With r2SCAN+rVV10, we obtain for Si-doped rutile TiO$_2$ (1 Si replacing Ti in 8 formula units) ((101) film coherently strained to IrO$_2$, space group P$\bar{1}$) (remark: not checked against measurements) a strain-induced energy change ΔE from the zero-stress state of 4.4 meV per formula unit, a mean in-plane stress σ$_∥$ (tension positive) of 0.4 GPa, an in-plane strain ε$_a$ imposed through the basal lattice constant (tensile > 0) of -1.44 % and a film in-plane strain set through cell parameter c (positive in tension) of 8.20 %.
With r2SCAN with semicore states, we obtain for a Zn atom (bonded to 4 O at 1.89 to 2.12 Å) in amorphous InGaZnO$_4$ with a low mass density of 4.75 g cm⁻³ (melt-quench model no. 1, without defects) (remark: such values missed their lab check; a learned potential made the glass) a ⁶⁷Zn C_Q of 23.7 MHz.
With harmonic transition-state theory on rev-vdW-DF2, we obtain for the reaction Ru(cymene)(chd)* + O* → Ru(chd)* + cyclo[C(CH(CH3)2)CHCHC(CH3)(O)CHCH]* on Ru(10-15) (chd: 1,3-cyclohexadiene, cymene: p-cymene) (remark: this method missed its lab check on barriers; the barrier may be far too high, as the path may not begin at the reactant's lowest pose) a log10 k$_{fwd}$ (s⁻¹ per site, unit coverages) at 200 °C of -17.6, a log10 k$_{fwd}$ (s⁻¹ per site, unit coverages) at 300 °C of -12.3, a log10 k$_{fwd}$ (s⁻¹ per site, unit coverages) at 400 °C of -8.6 and a log10 of the site-normalized backward rate constant in s⁻¹ at unit coverages, 300 °C of -5.1.
With r2SCAN+rVV10, we obtain for a Si atom (bonded to 2 C and 2 Cl) of intact adsorbed SiMe2Cl2 on clean Si(100)-p(2×2) surface with asymmetric dimers (surface concentration Γ = 0.85 nm⁻²) (remark: at best metastable, as a reacted form is lower) a Si-C bond distance of 1.84 angstrom, a length of the shortest silicon–chlorine bond of 2.05 angstrom, a maximum Si–Cl bond length of 2.14 angstrom and a height along the surface normal, measured from the adsorbate-free slab's topmost heavy atom of 3.3 angstrom.
With r2SCAN ΔSCF on r2SCAN+rVV10 geometries, we obtain for a B atom (in B2H3; bonded to 2 H and B, and to 2 Ir of the surface; one of 2 alike) of reacted B2H6 (split into B2H3 (on Ir) and 3 × H (on Ir)) on pristine iridium (111) substrate (surface concentration Γ = 0.98 nm⁻²) (remark: its lab check passed, but had no case like this; other products may be lower) a B 1s core-level binding energy relative to E$_F$ (calibrated against one experimental peak) of 188.60 eV.
With HISS, we obtain for the V$_\text{N}$-Ge$_\text{Si}$ complex in β-silicon nitride (nitrogen site having 3 silicon neighbours, mean distance 1.73 Å, excess of spin-up over spin-down worth 1 μB at charge 0 and 0 μB at charge -1, charge -1 relaxed to a metastable form) a mass-weighted atomic displacement between the relaxed 0 and -1 charge states of 2.80 amu^½ Å and a largest shift in atomic position between the relaxed 0 and -1 charge states of 0.27 angstrom.
Calculations on Co(CH2CHCH) adsorbed on Co(0001) with r2SCAN+rVV10//rev-vdW-DF2 (remark: the same calculation in rev-vdW-DF2 missed its lab check) yield a formation energy relative to Co(s), CH$_4$(g) and H$_2$(g) of 3.66 eV.
With HSE06, we obtain for V$_\text{Si}$ in 4H-silicon carbide (4H polytype, charge -2, spin 1, on the quasi-cubic site of Si, about Cs symmetry, nucleus: Si with 4 C at 1.83 to 1.90 Å, 1.83 Å from the atom with the most spin) (remark: not fully relaxed; the isotropic part lacks core polarization) an isotropic ²⁹Si hyperfine parameter A$_{iso}$ of 15.0 MHz and an anisotropic HF interaction constant b for ²⁹Si (defined by A∥ = a + 2b) of 0.30 MHz.
Calculations on Co$_\text{Ti}$ in C54 titanium disilicide (Fddd) with r2SCAN (remark: not checked against measurements) yield a relaxation volume of -7.7 Å^3, a dE_f/dε for biaxial strain in the (001) plane, tension positive of 124 meV/% and a strain derivative of the defect formation energy under uniaxial tension along [100] of 74 meV/%.
With transition-state theory on HSE06-D3(BJ)//r2SCAN+rVV10, we obtain for the ligand transfer F* + SiCl2(CH3)2 → Cl* + SiFCl(CH3)2, which hands Cl to a top Hf atom (originally bonded to 6 F) on HfF$_4$ (100) (in-plane supercell area: 1.52 nm2) (remark: r2SCAN+rVV10 missed its lab check on barriers) a log10 of the rate per empty site in s⁻¹ for gas-phase reactant at 1 Torr crossing the barrier at 150 °C of -2.4, a log10 of the rate per empty site in s⁻¹ for gas-phase reactant at 1 Torr crossing the barrier at 250 °C of -2.0, a log10 of the rate per empty site in s⁻¹ for gas-phase reactant at 1 Torr crossing the barrier at 350 °C of -1.7, a log10 k$_{ads}$→TS (s⁻¹) at 150 °C, adsorbed state as reactant of 0.0, a log10 k$_{ads}$→TS (s⁻¹) at 250 °C, adsorbed state as reactant of 2.3 and a log10 k$_{ads}$→TS (s⁻¹) at 350 °C, adsorbed state as reactant of 3.8.
Calculations on an In atom (neighbours O at 2.07, 2.09, 2.10, 2.19, 2.27 and 2.52 Å; nearest metal Zn at 3.03 Å; 4.99 Å from the defect) at an O vacancy (charge +1; the missing O was bonded to 1 In, 1 Ga and 2 Zn; nearest metals Ga at 1.7 Å, Zn at 2.3 Å, In at 2.4 Å, Zn at 2.5 Å and Zn at 3.3 Å) in amorphous In-Ga-Zn oxide (In:Ga:Zn = 4:1:1) with HSE06 on r2SCAN geometries (remark: not checked against measurements; a learned potential made the glass; it may ionize in a larger cell; this method's Ga and In couplings were 30 to 70% too small in two measured radicals; the isotropic part lacks core polarization; this form is never the stable one in HSE06) yield a ¹¹⁵In isotropic hyperfine coupling constant of 143 MHz, a smallest-magnitude eigenvalue of the In-115 hyperfine matrix of 139 MHz, an intermediate-magnitude principal value of the ¹¹⁵In hyperfine tensor of 139 MHz and a ¹¹⁵In A-tensor principal value (largest by absolute value) of 150 MHz.
Calculations on La/Nb co-doped tetragonal HfO$_2$ (P42/nmc) with 6.25% La and 6.25% Nb on the cation sites (ε$_{xx}$ = ε$_{yy}$ = -2% referred to the polar phase's (001) plane, this phase's own lowest-energy orientation, one SQS realization, Hf$_{28}$La$_2$Nb$_2$O$_{64}$) with LDA (remark: not checked against measurements; the tetragonal cell is distorted, and is tetragonal only on average) yield a direction-averaged optical permittivity of 5.24.
With ωB97M-V//ωB97X-D3(BJ), we obtain for the gas-phase dissociation RhHCl2⁺ (rearranged) → RhHCl + Cl⁺ (remark: not checked against measurements) a dissociation energy at 0 K of 7.06 eV.
Calculations on one Cl2 molecule in amorphous SiO2 (at one cell's bottleneck, in a ring of 9 Si and 9 O atoms, centred 2.17 Å from the nearest atom of the undisturbed glass, closest contact Cl to O 2.71 Å, at the transition state) with r2SCAN+rVV10 (remark: a learned potential made the glass) yield a highest harmonic vibrational wavenumber of the guest in the rigid glass of 540 cm^-1, a guest harm. vib. freq. (2nd highest, glass fixed) of 260 cm^-1, a harmonic vibrational frequency of the guest's 3rd highest mode with the glass atoms frozen of 190 cm^-1, a rigid-host harmonic frequency ω of guest mode 4 (in descending order of frequency) of 130 cm^-1 and a rigid-host harmonic frequency ω of guest mode 5 (in descending order of frequency) of 110 cm^-1.
With HISS + transition-state theory with a kT/h prefactor, we obtain for a regular Si-O bond near the interface of amorphous SiO2 on amorphous InGaZnO4 (model 2) (2.1 Å into the amorphous SiO2 from interface 1, total charge 0, reaction: Si-O + NH3 → Si-NH2 + H-O) (remark: one path at one site in one model; may include a change elsewhere in the stack; not checked against measurements) a common logarithm of the forward rate coefficient in s⁻¹, with zero-point correction, at 125 °C of -11.0, a common logarithm of the forward rate coefficient in s⁻¹, with zero-point correction, at 400 °C of -1.0, a base-10 logarithm of the reverse rate constant (s⁻¹) including zero-point energy at 125 °C of -2.8 and a base-10 logarithm of the reverse rate constant (s⁻¹) including zero-point energy at 400 °C of 3.9.
Calculations on the gas-phase reaction Ni(EtCp)2 + H2 → Ni(EtCp)H + EtCpH with ωB97M(2)//PBE0-D3(BJ) (remark: not checked against measurements) yield a ΔrH(298 K) of 188.2 kJ mol⁻¹.
With PBEsol + Boltzmann transport with a constant mean free path, we obtain for B33 HfPt (Cmcm) (at the r2SCAN equilibrium geometry, lattice constants ordered a < c < b) (remark: not checked against measurements; the lattice has imaginary phonons at 295 K in one or more functionals) an orbital MR (B ⊥ I, Bλ = 100 T nm, three-axis average) of 1.4 %, an orbital MR (B ⊥ I, Bλ = 1000 T nm, three-axis average) of 38 %, an orbital contribution to the longitudinal magnetoresistance at Bλ = 100 T nm, averaged over x, y and z of 0.68 % and an orbital contribution to the longitudinal magnetoresistance at Bλ = 1000 T nm, averaged over x, y and z of 15 %.
Calculations on SrMgIn3 (I-4m2) (r2SCAN structure) with r2SCAN + spin-orbit coupling yield an average Fermi velocity of 9.35 ×10⁵ m/s.
With ωB97M-V/SMD//B3LYP-D4, we obtain for the transition state in the aqueous cleavage of the P-O bond of PO(OH)2-OSi(OH)3 (a cluster model of phosphosilicate glass) by H3PO4 (3 further explicit waters, etchant at 1 mol/L, direct path with no adduct; at this point: P-O forms, P-O breaks and H transfer) an IAO atomic charge at the P centre of 2.15 e, a leaving O atom charge (IAO) of -0.92 e and a Wiberg bond index of the forming P–O bond of 0.15.
Calculations on Ru$_\text{i}$ in rhombohedral antimony telluride (R$\bar{3}$m) with DD-RSH-CAM (remark: a lower state may be missing; a further charge may be stable; this method missed its lab check) yield a most positive thermodynamically stable charge state of 1 e.
With r2SCAN+rVV10, we obtain for Ruddlesden-Popper Sr4Ti3O10 ((001) film at +2% biaxial strain, space group Aea2) (remark: not checked against measurements) a strain-induced energy change ΔE from the zero-stress state of 148.3 meV per formula unit and a mean in-plane stress σ$_∥$ (tension positive) of 4.8 GPa.
Calculations on wurtzite AlN alloyed with Ca and Zr at 16.7% and 16.7% of the cation sites, respectively ((0001) film, in-plane biaxial strain -3%, a single quasi-random Al$_{32}$Ca$_8$Zr$_8$N$_{48}$ configuration) with r2SCAN+rVV10 (remark: this method missed its lab check) yield an in-plane optical dielectric constant (perpendicular to c) of 5.13 and an electronic contribution-only relative permittivity ε$_∞$,33, 3 ∥ c of 5.28.
Calculations on the reaction Zr-O + H2O → Zr-OH + H-O of one molecule with one Zr-O bond in amorphous ZrSiO4 (at one 2.07 Å bond picked for a low transition state, with the attacked Zr bonded to 5 O, and the leaving O to 3 Zr at angles of 99° and 155° to the bond) with rev-vdW-DF2 on r2SCAN+rVV10 geometries (remark: the same calculation in r2SCAN+rVV10 missed its lab check on reaction energies; a learned potential made the glass; other bonds change too; the search is unsure in glasses with a metal; the attacked bond doesn't fully break) yield a Δ$_r$E relative to the infinitely separated molecule and glass, negative if exoergic of -0.94 eV.
With transition-state theory on rev-vdW-DF2//r2SCAN+rVV10, we obtain for the reaction Mo(NtBu)2(NMe2)2 → Mo(NtBu)(NMe2)2* + NtBu* (Mo(NtBu)2(NMe2)2 = bis(tert-butylimido)bis(dimethylamido)molybdenum) at a full inhibitor layer of acetylacetone (enol) (bound by Hacac → C5H7O2* + ½ H2; 3.3 per nm²) on clean (110) surface of molybdenum (1.54 nm² slab cell, gas phase at 10 Pa) (remark: not checked against measurements; from a constrained structure, not a true saddle; its electronic state is in doubt; the final products' energy is unknown; the inhibitors move aside, over an unknown barrier; with estimated vibrations) a log10 of the site-normalised net rate (s⁻¹) at 150 °C, parallel reactions not considered of -79.6, a log10 of the site-normalised net rate (s⁻¹) at 250 °C, parallel reactions not considered of -65.6 and a log10 of the site-normalised net rate (s⁻¹) at 350 °C, parallel reactions not considered of -56.1.
With transition-state theory on rev-vdW-DF2//r2SCAN+rVV10, we obtain for the reaction [C4H9S]* + MoCl5 → Cl* + [C4H9S]MoCl4 at a full inhibitor layer of butanethiol (bound by BuSH → C4H9S* + ½ H2; 6.1 per nm²), less one molecule per cell, on bare Cu(111) (1.48 nm² cell, gas at 10 Pa) (remark: not checked against measurements; each molecule is taken to wait as the bound ion; from a constrained structure, not a true saddle; the adsorbed precursor is ionized, so this holds only at about one per cell; the top may be a constrained point on the way into the layer; with estimated vibrations) an activation energy for reaction out of the adsorbed state from the Arrhenius equation at 400 °C of 0.64 eV and a lg(k/s⁻¹) for the reaction starting from the adsorbed state, 400 °C of 7.4.
With transition-state theory on ωB97M-V//r2SCAN+rVV10, we obtain for the ligand transfer F* + AlCl(CH3)2 → CH3* + AlFCl(CH3), which hands CH3 to a top Al atom (originally bonded to 2 O and 2 F) on a-Al$_2$O$_3$ with an areal fluorine density of 7.2×10¹⁴ cm⁻² (in-plane supercell area: 1.11 nm2) (remark: r2SCAN+rVV10 missed its lab check on barriers; a higher saddle may lie on the way; one patch of a glass that a learned potential made; the products lie above the transition state; the surface is metastable, as it has a lower form) a log10 k$_{ads}$→TS (s⁻¹) at 150 °C, adsorbed state as reactant of 0.7, a log10 k$_{ads}$→TS (s⁻¹) at 250 °C, adsorbed state as reactant of 2.9 and a log10 k$_{ads}$→TS (s⁻¹) at 350 °C, adsorbed state as reactant of 4.5.
Calculations on wurtzite Ga0.75Sc0.25N with Gd on 8.33% of the cation sites (stress-free, one quasi-random Ga32Sc12Gd4N48 cell, uniform polarization reversal through the layered hexagonal structure) with r2SCAN+rVV10 (remark: not checked against measurements) yield a polarization reversal barrier of 230.1 meV per formula unit and an energy of the polarization-reversed state with respect to the starting state, for a fixed dopant arrangement of 9.5 meV per formula unit.
Calculations on V_O defect in amorphous In-Ga-Zn oxide, In/Ga/Zn = 1/4/1 (E$_F$ = E$_{CBM}$, μ = ½E(O$_2$)) with r2SCAN (remark: a learned potential made the glass; not checked against measurements; some of its traps are shallow in r2SCAN, and may ionise in a larger cell) yield a standard deviation of the formation energy over sites, charge state 0 of 0.37 eV.
With CCSD(T)//ωB97X-D3(BJ), we obtain for the gas-phase dissociation Te(OMe) → Te + OCH3 (remark: not checked against measurements) a BDE at 0 K of 2.14 eV.
Calculations on La,Ta-codoped polar orthorhombic Hf$_{0.5}$Zr$_{0.5}$O$_2$ (Pca2₁) with 12.5% La and 12.5% Ta on the cation sites (fully relaxed, single Hf$_{12}$Zr$_{12}$La$_4$Ta$_4$O$_{64}$ SQS) with LDA (remark: not checked against measurements) yield a direction-averaged optical permittivity of 5.40.
Calculations on the ring-opening step cyclo[C(CH2CH3)(O)CCCHCH]* -> CH3CH2C(C)(O)CHCHC* on the Rh(211) surface with rev-vdW-DF2 (remark: this method missed its lab check) yield a barrier height from the adsorbed reactant to the transition state of 0.52 eV.
With r2SCAN ΔSCF, we obtain for a Zn atom (neighbours O at 1.88 and 1.96 Å; H at 1.59 Å; nearest metal Zn at 2.66 Å; 1.59 Å from the defect) at an O vacancy holding two H (charge +2; as one H on metal and a hydroxyl; the missing O was bonded to 1 In and 2 Zn; nearest metals Zn at 1.9 Å, In at 2.2 Å, Zn at 2.4 Å, In at 3.1 Å and Zn at 3.6 Å) in amorphous indium gallium zinc oxide with an atomic ratio of In:Ga:Zn = 2:1:3 (remark: not checked against measurements; a learned potential made the glass; without the cell's charged background, about 0.2 eV higher per unit of positive charge) a Zn 2p binding energy relative to the average for zinc in the defect-free film of 1.22 eV.